Crystal	System	Functional	Remark	Segregation energy from the ninth atomic layer to the top atomic layer (a covered site) (negative if favourable) [eV]
H-covered InP(001)-2×2	neutral Se atom on P's site, one H atom per surface dimer, 1.39 nm² supercell	rev-vdW-DF2//r²SCAN+rVV10	r2SCAN+rVV10 missed its lab check; includes a rearrangement of the surface	0.34